Within PET-OMAD-S (machine-learned potential), TiCu4 (I4/m) is found to have a bulk modulus of 142 GPa.